Simulation summary

Crystal & Symmetry & Method & Remark & net spin moment [Bohr magnetons per atom] \\
\hline
YSb$_{4}$Te$_{2}$ & R$\bar{3}$m, No. 166 & r²SCAN+D4 & - & 0.00 \\
stibnite Sb2S3 & Pnma & r²SCAN+rVV10 & - & 0.00 \\
BeRu$_{3}$ & P6$_{3}$/mmc, No. 194 & r2SCAN & - & 0.00 \\
Li2LaMg12InS16 & P4/mmm & r2SCAN & - & 0.00 \\
In$_{3}$MgAs$_{3}$Te & C2/m, No. 12 & r²SCAN+rVV10 & the magnetic order is undecided & 0.02 \\
Mo$_{6}$V$_{2}$MgS$_{16}$ & Pnnm, No. 58 & r2SCAN & - & 0.00 \\
V$_{5}$S$_{9}$ & Pnma, No. 62 & r2SCAN & - & 0.49 \\
Cs4KSnWO3F9 & Pm & r2SCAN & - & 0.00 \\
VBiCa$_{2}$O$_{6}$ & Cmc2$_{1}$, No. 36 & HSEsol & - & 0.00 \\
CuNiGe$_{2}$ & Pmma, No. 51 & r2SCAN & - & 0.00 \\
HfTaB4 & P6/mmm & r2SCAN & - & 0.00 \\
Ba$_{24}$Sb$_{7}$B$_{8}$O$_{24}$F & Cm, No. 8 & HSEsol & - & 0.00 \\
Nb$_{21}$Y$_{6}$C$_{26}$ & Fm$\bar{3}$m, No. 225 & r2SCAN & - & 0.00 \\
Pd$_{4}$Ce$_{3}$H$_{12}$ & Im$\bar{3}$m, No. 229 & r2SCAN & the magnetic order is undecided & 0.00 \\
Ca$_{3}$C$_{16}$IBr & R3m, No. 160 & r²SCAN+rVV10 & - & 0.00 \\
Ga3AsS3 & Pmn21 & r²SCAN+rVV10 & - & 0.00 \\
Co$_{2}$LaNaO$_{5}$ & P2$_{1}$/m, No. 11 & r²SCAN+U & - & 0.00 \\
ReMo$_{2}$Si & P4$_{2}$/mmc, No. 131 & vdW-DF-cx & - & 0.00 \\
Ga$_{8}$WHf$_{7}$Ge$_{8}$ & Pm, No. 6 & r2SCAN & - & 0.00 \\
titanium(IV) nitride (Ti$_{3}$N$_{4}$) & Pm$\bar{3}$m, No. 221 & r²SCAN+rVV10 & - & 0.11 \\
Tc$_{3}$CrTi$_{2}$ & Cmmm, No. 65 & r2SCAN & - & 0.02 \\
Ir$_{3}$Pd$_{2}$Hg$_{3}$Te$_{6}$ & Cmcm, No. 63 & r2SCAN & - & 0.00 \\
Rh$_{3}$Th$_{3}$Sb$_{4}$ & I$\bar{4}$3d, No. 220 & r2SCAN & - & 0.00 \\
Hf$_{7}$Sc$_{4}$N$_{12}$ & C2/m, No. 12 & r2SCAN & - & 0.00 \\